DFT-PBEsol gives S segregated at the Σ5 (310)[001] symmetric tilt grain boundary in fcc Rh (one solute atom per 0.91 nm²) (remark: the same calculation in r2SCAN missed its lab check) a segregation energy from a substitutional site in bulk Rh (negative if bound) (most stable site) of -1.90 eV.

DFT-r2SCAN predicts that F at the Rh(111)/α-quartz SiO$_2$(0001) coincidence interface with O-terminated SiO$_2$ (substituting on the most open Rh site, one solute atom per 0.81 nm², matched at 13:4 surface cells, rotated by 13.9°, SiO2 strained by -1.5% and -1.5%) (remark: not checked against measurements; an idealized interface, with no sites tried inside the SiO2; a lower, rearranged form isn't counted; the solute relaxes over 1 Å off that site) has a segregation energy from a substitutional site in bulk Rh (negative if bound) of -2.71 eV.